Calculated properties

When SrPd2AsP3 (Imm2, #44) ((010) plane strained biaxially by -0.8%) is calculated with mBEEF, the calculated bandgap is 0.00 eV.

When LiCdBr3 (C2/m, #12) is calculated with vdW-DF3-opt1, the calculated bandgap is 2.64 eV.

When Pb2HfNbSe6 (P4/mmm, #123) is calculated with PBEsol, the calculated bandgap is 0.00 eV.

We ran HSE06 on Eu2H3Br (P-3m1, #164) and found that its calculated bandgap is 1.01 eV.